Simulation summary

At the r²SCAN level, Y2PPo (R-3m) shows a cell volume per atom of 27.0 Å^3/atom.
At the r²SCAN level, Zr6N5 (C2/m) shows an intraband plasma energy at the r2SCAN level of 3.82 eV, an electrical resistivity of a square nanowire 8 nm wide at 300 K (r2SCAN) of 53.8 uOhm cm, a phonon-limited resistivity at 77 K from the Ziman formula (r2SCAN) of 3.61 uOhm cm, a τ_Drude (300 K, r2SCAN) of 7.9 fs, a r2SCAN phonon-limited TCR at 300 K of 0.439 % per K and a ratio of the largest to the smallest principal resistivity calculated with r2SCAN of 1.42.
According to r²SCAN, WVZr (#74) has a bulk modulus B0 of 176 GPa.
According to r2SCAN+rVV10, without spin-orbit coupling, over all directions, YMoN3 (Pna21) has a CBM effective mass of 0.88 m₀.